Simulation summary

Formula  Space group  Case  Method  Remark  Result
amorphous In-Ga-Zn oxide (In:Ga:Zn = 2:1:3)  -  O atom (bonded to 3 In and 1 Zn; 2.86 Å from the defect) at an O vacancy (charge +2; the missing O was bonded to 3 In and 1 Ga; nearest metals In at 2.2 Å, In at 2.3 Å, In at 2.5 Å, Ga at 2.6 Å and Ga at 3.1 Å)  r2SCAN  such values missed their lab check; a learned potential made the glass  NQCC C_Q for ¹⁷O 4.42 MHz; EFG tensor asymmetry 0.07
amorphous Ga-Zn oxide (Ga:Zn = 1:5)  -  O atom (neighbours Zn at 2.00 Å (which has 4 O), Zn at 2.01 Å (4 O), Zn at 2.05 Å (4 O), Zn at 2.06 Å (4 O); 2.86 Å from the defect) at an O vacancy (charge +2; the missing O was bonded to 1 Ga and 3 Zn; nearest metals Zn at 2.2 Å, Zn at 2.4 Å, Zn at 2.8 Å, Ga at 2.9 Å and Ga at 3.1 Å)  LAK on r²SCAN geometries  such values missed their lab check; a learned potential made the glass; includes a lasting rearrangement of the glass  NQCC C_Q for ¹⁷O 0.76 MHz; EFG tensor asymmetry 0.87
Si(100)-(2×1) with one Si–OH and one Si–H on every dimer (same-side OH ordering along the row)  -  reaction O-H* + ZrCp(NMe2)3 → O-Zr(C5H5)(NMe2)2* + HNMe2 (first ligand exchange), computational cell spanning 1.18 nm^2  HSE06-D3(BJ)//r²SCAN+rVV10  not checked against measurements  E(pre-reaction complex) − E(surface) − E(gas-phase reactant) -1.11 eV; ΔE<sub>rxn</sub> (separated reactants → separated products) -1.67 eV; reaction energy ΔE at the best site sampled, with reactants and products at infinite separation -1.92 eV; pre-desorption reaction energy E<sub>rxn</sub> (vs. separated reactants) -1.82 eV; energy required to desorb the gaseous product 0.15 eV
Ru<sub>2</sub>Al<sub>3</sub>  #139  vacancy-assisted Li migration, Al-site substitutional–vacancy pair, vacancy also on the Al site  PBEsol on r²SCAN geometries  not checked against measurements; an upper bound; activation energies built on it missed their lab check  in-plane migration barrier, (001) plane 0.80 eV; upper bound on the migration barrier for three-dimensional diffusion 2.66 eV; peak energy of the highest impurity–vacancy exchange step, measured from the most strongly bound impurity–vacancy pair 0.28 eV
InAl<sub>3</sub>As<sub>4</sub>  #215  Pt replacing In, atomically ordered alloy  r2SCAN  this charge state isn't settled  QTAIM charge of the Pt atom with the defect in the +1 charge state -0.31 e; QTAIM charge of the Pt atom with the defect in the 0 charge state -0.28 e; QTAIM charge of the Pt atom with the defect in the -1 charge state -0.35 e
hydroxylated cubic bixbyite In<sub>2</sub>O<sub>3</sub>(111) with 3.4 bridging OH groups per nm²  -  reaction O-H* + Ga(NMe2)3 → O-Ga(NMe2)2* + HNMe2 (first ligand exchange), 1.78 nm² simulation cell  r²SCAN+rVV10  not checked against measurements; a more strongly bound state lies off this path  adsorption energy before reaction, E(adsorbed) − E(separated) -2.83 eV
IrF* + H* → Ir* + HF* on Ir(100)  -  -  harmonic transition-state theory on optB88-vdW//rev-vdW-DF2  the same calculation in rev-vdW-DF2 missed its lab check on barriers; the saddle is only one stage's, and another may be higher; DFT didn't follow the whole path  log10 of the forward rate constant in s⁻¹ at 200 °C, per site at unit coverages -1.7; log10 of the forward rate constant in s⁻¹ at 300 °C, per site at unit coverages 0.9; log10 of the forward rate constant in s⁻¹ at 400 °C, per site at unit coverages 2.8; log10(k<sub>rev</sub>/s⁻¹) at 300 °C, per site at unit coverages 11.6
ZrC  Fm-3m  Sn migration by the interstitial mechanism  RPBE on r²SCAN geometries  not checked against measurements  3D migration barrier 3.66 eV; highest saddle-point energy along the Sn diffusion path relative to bulk Sn 11.96 eV; true interstitial energy above the ground-state configuration on a host lattice site 2.20 eV; direct interstitial hopping barrier (no intermediate substitutional configuration) 1.46 eV